First-principles data

Crystal; Symmetry; Functional; Remark; Energy relative to the Cm structure [meV/atom]
wurtzite Si0.5Ge0.5; P63mc, No. 186; DFT-PBE; doubtful: it includes the strain energy of another functional's geometry; 5.89
Ta2O5; I4/mmm; DFT (LDA); doubtful: it includes the strain energy of another functional's geometry; 169.7